[DFT-HSE06] Bi2Si2O7 (C2/m), (110) surface, 11.1 Å film: theoretical smallest direct gap = 4.058 eV